Computed values

Crystal, Functional, Remark, "ΔE_seg (reference: most stable solute site in bulk Ta, negative = segregation favored) [eV]"
diffusion of N along the Σ3 (111) symmetric tilt grain boundary with a [1-10] tilt axis in bcc Ta, r²SCAN, this method missed its lab check, -0.66